* intermetallic Sr2Pd4Ga3Bi (P-4m2): r²SCAN average Bader volume of Sr 18.9 Å^3, average Bader volume of Pd 23.7 Å^3, average Bader volume of Ga 17.8 Å^3, average Bader volume of Bi 26.7 Å^3
* intermetallic Au4AlSn5 (C2/m): r²SCAN average Bader volume of Au 25.1 Å^3, average Bader volume of Al 7.3 Å^3, average Bader volume of Sn 26.8 Å^3
* Li3PmY2S6 (lithium promethium yttrium sulfide) (C2/m): r²SCAN average Bader volume of Li 4.0 Å^3, average Bader volume of Pm 17.8 Å^3, average Bader volume of Y 14.2 Å^3, average Bader volume of S 32.1 Å^3
* BaPbSi3O9 (P-6c2): r²SCAN average Bader volume of Ba 26.4 Å^3, average Bader volume of Pb 13.2 Å^3, average Bader volume of Si 2.8 Å^3, average Bader volume of O 16.8 Å^3
* HfTe (I41md): r²SCAN average Bader volume of Hf 17.3 Å^3, average Bader volume of Te 29.7 Å^3
* La6SnBi2Te3 (lanthanum tin bismuth telluride) (C2/m): r²SCAN+rVV10 average Bader volume of La 25.1 Å^3, average Bader volume of Sn 45.1 Å^3, average Bader volume of Bi 46.0 Å^3, average Bader volume of Te 44.4 Å^3
* intermetallic Sc6Cu2In (Immm): r²SCAN average Bader volume of Sc 16.0 Å^3, average Bader volume of Cu 27.0 Å^3, average Bader volume of In 41.2 Å^3
* Cs4K2CuSi2O8 (P42/mnm): r²SCAN+U average Bader volume of Cs 34.0 Å^3, average Bader volume of K 18.9 Å^3, average Bader volume of Cu 15.2 Å^3, average Bader volume of Si 3.0 Å^3, average Bader volume of O 17.5 Å^3
* Zr2FeIr3Si4 (P-4m2): r²SCAN average Bader volume of Zr 14.1 Å^3, average Bader volume of Fe 12.4 Å^3, average Bader volume of Ir 24.6 Å^3, average Bader volume of Si 10.0 Å^3
* SrPd2Ge2 (I4/mmm): r²SCAN average Bader volume of Sr 18.2 Å^3, average Bader volume of Pd 20.8 Å^3, average Bader volume of Ge 19.9 Å^3
* intermetallic SrIn5Al (P4/mmm): r²SCAN average Bader volume of Sr 19.2 Å^3, average Bader volume of In 30.2 Å^3, average Bader volume of Al 17.5 Å^3
* CsLa(CO3)2 (C2/c): r²SCAN average Bader volume of Cs 34.3 Å^3, average Bader volume of La 18.7 Å^3, average Bader volume of C 3.2 Å^3, average Bader volume of O 16.4 Å^3
* intermetallic YZr2Al2 (P4/mbm): r²SCAN average Bader volume of Y 18.5 Å^3, average Bader volume of Zr 20.9 Å^3, average Bader volume of Al 24.8 Å^3
* Ca2IrCu3Ge4 (calcium iridium copper germanide) (P-4m2): r²SCAN average Bader volume of Ca 13.4 Å^3, average Bader volume of Ir 23.4 Å^3, average Bader volume of Cu 15.4 Å^3, average Bader volume of Ge 19.4 Å^3
* Fe7B3 (iron boride) (P63mc): r²SCAN average Bader volume of Fe 10.0 Å^3, average Bader volume of B 8.6 Å^3
* intermetallic Ba2Ag3In5 (P-4m2): r²SCAN average Bader volume of Ba 29.1 Å^3, average Bader volume of Ag 25.6 Å^3, average Bader volume of In 28.8 Å^3